DFT-r2SCAN predicts that the (11$\bar{2}$0) surface plane of SnMn$_{2}$F$_{6}$ (#162) (thickness t = 8.3 Å) has a theoretical electronic band gap of 2.97 eV.
DFT-HSE06 predicts that the (101) surface plane of Cu$_{9}$Ag (#123) (thickness t = 5.1 Å) (remark: doubtful: the k-mesh, or the interpolation on it, may be too coarse) has a density of states within about 0.2 eV of the Fermi energy of 0.283 states/eV per atom.